With r2SCAN+rVV10, we obtain for Al2InGaO6 [R3] (at 6 GPa) a calculated smallest direct gap of 4.392 eV.
Calculations on GeSi3 [P-6m2] (+0.75% biaxial strain in the (11-20) plane) with Tersoff (force field) yield a lowest optical phonon at the zone centre (negative if imaginary) of 86.74 cm⁻¹.
With r2SCAN+D3(BJ), we obtain for SnPtSe4 [P2/m] (+1% biaxial strain in the (100) plane, other dimensions held) an energy relative to the unstrained cell of 2.515 meV/atom and a mean in-plane stress, positive in tension of 1.724 GPa.
With PBEsol, we obtain for AlCu [Pm-3m] (started as P4/mmm) a density of 5.808 g/cm³, a mean distance to the nearest neighbour of 2.562 Å, a lattice constant a of 2.958 Å and a shortest distance from Cu to another atom of 2.562 Å. Measurements on AlCu (body-centered orthorhombic) find a density of 5.13 g/cm³.
With PBE, we obtain for TiGeSi2N4O2 [P1] (+2% uniaxial strain along [010], other dimensions held) a hole mass (harmonic mean over directions) of 2.340 m_e, an energy relative to the unstrained cell of 3.169 meV/atom and a uniaxial stress, positive in tension of 3.978 GPa.
With PBE+U, we obtain for BaAgMnF6 [Cc] a largest spin moment on one atom of 3.850 μB.
Calculations on MgSiO3 [C2/m] with LDA yield a static permittivity of 7.2. In experiments on MgSiO3 (phase not stated), the static permittivity is 6 (ceramic, at 1 MHz).
With LDA, we obtain for SrCdZnAs2 [P3m1] (+1% biaxial strain in the (0001) plane) (remark: doubtful: the gap is so narrow that the bands may be crossed or inverted) a calculated smallest direct gap of 0.039 eV.